Calculated properties

compound; symmetry; case; functional; remark; principal ¹⁰³Rh hyperfine value (smallest in size) [MHz]; principal ¹⁰³Rh hyperfine value (middle in size) [MHz]; principal ¹⁰³Rh hyperfine value (largest in size) [MHz]; core-polarization part of the isotropic ¹⁰³Rh hyperfine coupling [MHz]
Si; -; Rh at a substitutional site, charge 0, spin 1/2, about C3v symmetry, nucleus: Rh with 4 Si at 2.30 to 2.34 Å, part of the defect, 2.34 Å from the atom with the most spin; HSE06; "transition-metal guests' couplings missed their lab check; sensitive to the k-mesh; the orbital term is left out, and may be large"; 17.8; 17.8; -37.3; 2.42
InGaZnO4; P2/m; Rh on Ga's site, Ga and Zn ordered in rows, charge +1, spin 1/2, about Cs symmetry, nucleus: Rh with 5 O at 1.86 to 2.05 Å, part of the defect and with the most spin; HSE06; "transition-metal guests' couplings missed their lab check; the orbital term is left out, and may be large"; 17.4; 30.2; 97.9; 13.8